Simulation summary

With PET-MAD-S 1.6 (machine-learned potential), we obtain for Ba8ZnGa2 [C2/m] a formation energy of -0.22 eV per atom.
With mBEEF, we obtain for orthorhombic InTeS [Cmcm, #63] (remark: doubtful: it includes the strain energy of another functional's geometry) a formation energy of -0.36 eV per atom.
Calculations on a nanosheet of rhombohedral Li2TeI6 [R-3, #148] (1-layer-thick film) with r2SCAN+rVV10+SOC yield a formation energy of -0.90 eV per atom.
Calculations on rhombohedral Mg6In8Ga [R-3, #148] with PET-MAD-S 1.6 (machine-learned potential) yield a formation energy of -0.05 eV per atom.
With r2SCAN+D3(BJ)-ATM+SOC, we obtain for orthorhombic Mg3WN3 [Cmcm, #63] a formation energy of -0.81 eV per atom.
With DFT (r2SCAN), we obtain for tetragonal Rh4PdAl5 [P4/mmm, #123] a formation energy of -1.10 eV per atom.
With hybrid DFT (HSE06), we obtain for orthorhombic Nb8Ge [Fmmm, #69] (remark: doubtful: it includes the strain energy of another functional's geometry) a formation energy of -0.10 eV per atom.
With hybrid DFT (HSE06), we obtain for orthorhombic Cs2TaBrCl3I2 [Fmm2, #42] a formation energy of -1.51 eV per atom.
With TPSS, we obtain for Ba2SeH2 [P-3m1] (remark: doubtful: it includes the strain energy of another functional's geometry) a formation energy of -1.20 eV per atom.
Calculations on monoclinic ordered Al0.5Ga0.5GeSe [P2/m, #10] with DFT-LDA yield a formation energy of -0.44 eV per atom.
Calculations on BaPbHfZrO6 [Cm] with hybrid DFT (HSE06) yield a formation energy of -3.07 eV per atom.
Calculations on tetragonal Zr3Pd4Sb4 [I-42m, #121] with SCAN (remark: doubtful: it includes the strain energy of another functional's geometry) yield a formation energy of -0.92 eV per atom.
With MACE-MPA-0 (machine-learned potential), we obtain for monoclinic LaBi3In4O12 [Pm, #6] a formation energy of -1.82 eV per atom.
Calculations on orthorhombic YRu2CP [Cmcm, #63] with DFT-LDA (remark: doubtful: it includes the strain energy of another functional's geometry) yield a formation energy of -0.71 eV per atom.
With PET-OMAD-S (machine-learned potential), we obtain for Hf4SiP [P4/mcc] a formation energy of -0.93 eV per atom.
Calculations on tetragonal PtNi12Sb3 [P4/mmm, #123] with MACE-MPA-0 (machine-learned potential) yield a formation energy of -0.12 eV per atom.